compound & space group & case & theory & remark & result \\
\hline
dissociation of adsorbed MoF$_2$ into adsorbed MoF and F on F-precovered Mo(110) (3.6 F atoms per nm²) & - & supercell area of 1.12 nm² & rev-vdW-DF2 & this method missed its lab check on clean surfaces' barriers & activation barrier from the adsorbed reactant 0.99 eV; reverse activation barrier from the separately adsorbed products 0.75 eV; energy of the transition state less that on the clean surface, both relative to the gas 0.01 eV \\
a free-standing (110) film of 4 cation layers cut from non-polar orthorhombic (Pbcn) ZrO2 & - & indexed on a 5.0 × 5.6 × 5.2 Å cell, bare & r2SCAN on r2SCAN+rVV10 geometries & not checked against measurements & energy of the crystal that it was cut from relative to the bulk monoclinic (P21/c) phase 125.9 meV per cation \\
β-Si3N4(0001) with 6.0 NH2 and 6.0 NH per nm² & - & C atom (bonded to 3 H and In; one of 3 alike) of intact adsorbed InMe3, coverage 0.67 per nm² & HSE06 ΔSCF on r2SCAN+rVV10 geometries & not checked against measurements & core-level C 1s binding-energy shift (relative to C bonded to 3 H and In in gaseous InMe3) -2.19 eV \\
protolytic ligand substitution of RhCl(CO)$_2$(g) with (CH$_3$)$_3$CNH$_2$(g) that produces Rh((CH$_3$)$_3$CNH)(CO)$_2$(g) and releases HCl(g) & - & - & collision-limit rate theory on ωB97M-V//ωB97X-D3(BJ) & this method missed its lab check on rates; no saddle was found, and the real rate may be far lower; the pair may be trapped as a complex & log10 of an upper bound on the reaction probability per collision (100 °C, high-pressure limit) -12.1; log10 of an upper bound on the reaction probability per collision (200 °C, high-pressure limit) -9.9; log10 of an upper bound on the reaction probability per collision (300 °C, high-pressure limit) -8.5; log10 of an upper bound on the reaction probability per collision (400 °C, high-pressure limit) -7.5 \\
the gas-phase dissociation GeCl3(acac)⁻ → GeCl2(acac)⁻ (rearranged) + Cl & - & acac: acetylacetonato & ωB97M-V//ωB97X-D3(BJ) & not checked against measurements & dissociation energy at 0 K 1.50 eV \\
CoAl & Pm-3m & O trapped at a vacancy of Co, O next to 1 Co and 4 Al, including the vacancy's formation, O taken from O2 gas, removed Co referred to the pure element & PBEsol on rescaled r2SCAN geometries & not checked against measurements; run without spin, though r2SCAN would give the crystal moments & solution energy (without zero-point energy) -0.92 eV; solution energy (with zero-point energy from r2SCAN) -0.89 eV \\
H$_2$O* + Cl* → HCl* + OH* on Ir(111) & - & - & rev-vdW-DF2 & this method missed its lab check & activation barrier from the separately adsorbed reactants 1.48 eV \\
gas-phase elimination of the SH⁻ anion from Ga(SH)$_3$⁻ to leave Ga(SH)$_2$ & - & - & ωB97M-V//ωB97X-D3(BJ) & not checked against measurements & dissociation energy at 0 K 2.22 eV \\
quartz (SiO$_2$) & P3$_2$21 & $\mathrm{Ag_{i}}$ & r2SCAN with HSE06 band edges & a lower state may be missing; such peaks were too low in GaN & emission peak if radiative (hole capture at charge -1) 4.81 eV \\
antipolar orthorhombic (Pbca) Hf0.5Zr0.5O2 with Si on 6.25% of the cation sites and uncompensated vacancies on 3.12% of the O sites & - & stress-free, one quasi-random Hf15Zr15Si2O62 cell & r2SCAN+rVV10 & - & volume per cation site 33.03 Å³ \\
beta-Ga$_2$O$_3$ & - & $\mathrm{C_{O}}$-$\mathrm{Mg_{Ga}}$ pair, charge +2, at a 6-fold site of Ga and a 3-fold site of O, C1 symmetry, local vibrational mode: the highest of 2, mainly a stretch of O-C & r2SCAN & - & share of the mode's kinetic energy (on the defect's C) 0.66; share of the mode's kinetic energy (on an O 1.38 Å from the defect's C) 0.27; share of the mode's kinetic energy (on an O 1.41 Å from the defect's C) 0.05 \\
bare, unpassivated amorphous InGaZnO$_4$ & - & N atom (bonded to 2 C and Hf, and to In of the surface) of intact adsorbed Hf(NMe2)4, adsorbed at a surface density of 0.86 × 10¹⁴ per cm² & HSE06 ΔSCF on r2SCAN+rVV10 geometries & not checked against measurements; one small patch, and a learned potential made the glass; partly dissociated, with a bond stretched by over 18% & core-level N 1s binding-energy shift (relative to N bonded to 2 C and Hf in gaseous Hf(NMe2)4) 1.00 eV \\